DFT results

Mn3Cr5O16 (#8) was studied in r2SCAN+U, where its resistivity–mean free path product along the worst axis equals 245 ×10⁻¹⁶ Ω m² and its transport spin polarization P_t equals 100 %. CrRhO4 (#65) was studied in r2SCAN+U, where its resistivity–mean free path product along the worst axis equals 34.1 ×10⁻¹⁶ Ω m² and its transport spin polarization P_t equals 71 %.